Simulation summary

With a mean-field microkinetic model on optB88-vdW//rev-vdW-DF2 (worse than guessing on published processes), we obtain for thermal atomic layer deposition of iridium on the Ir(111) surface from Ir(EtCp)(cod) followed by HI and then H2 (doses: 10 Pa for 2 s then 100 Pa for 10 s then 100 Pa for 10 s, with 5 s purges, cod: 1,5-cyclooctadiene) (remark: this model missed its lab check; the model has no sink for the precursor's carbon, so any that stays limits growth; no growth of Ir, with solid C favoured; that may be false, as this functional puts deposition too far uphill; not yet steady) a net areal density of Ir atoms added per cycle at 100 °C of 0.0070 atoms/nm².